Simulation summary

## Ba2TiS4 (No. 62), La-for-Ba substitution (La_Ba), 4c site (0.02, 0.25, 0.17)
HSE results
remark: further charges may be stable
transition level ε(+1/0) measured from the VBM: 2.61 eV
transition level ε(+1/0) measured down from the CBM: 0.35 eV

## tungstenite (WS2) (No. 194), complex formed by a W vacancy and a Re-for-W substitution (V_W–Re_W)
HSE results
remark: Re_W–v_W(-3) may not be converged
transition level ε(-2/-3) measured from the VBM: 1.48 eV
transition level ε(-2/-3) measured down from the CBM: 0.02 eV